{"formula": "ScCoBC", "sg": "Pm", "case": "Pm order with 100% unlike pairs", "xc": "AM05", "D(E) averaged from about 0.4 eV below to about 0.4 eV above EF [states/eV per atom]": 0.623}
{"formula": "NbVO5", "sg": "Cc", "case": "+1% uniaxial strain along [010]", "xc": "LAK", "remark": "doubtful", "electron effective mass m* [m0]": 1.99}
{"formula": "Al4SnSb2Se", "sg": "I-42m", "xc": "r²SCAN", "θD^el [K]": 299.1}
{"formula": "RbCr5S8", "sg": "C2/m", "case": "+1.5% biaxial strain in the (001) plane, other dimensions held", "xc": "mTASK", "max. atomic spin moment ms [Bohr magnetons]": 3.442}